Simulation summary

According to PBEsol ΔSCF on r2SCAN+rVV10 geometries, a surface W atom (bonded to 2 O and 10 W, and to O of the adsorbate; 1.1 Å below the adsorbate-free surface's top heavy atom; one of 2 alike) beside reacted MoO2Cl2 (split into ClMoO2 (on W) and Cl (on W)) on W(110), with half a layer of O in threefold hollows (2×1) (coverage 0.88 per nm²) (remark: its lab check passed, but had no case like this; other products may be lower) has a BE(W 4f7/2) relative to the Fermi edge with single-line experimental calibration of 31.90 eV and a W 4f7/2 CLS relative to the substrate component of 0.51 eV.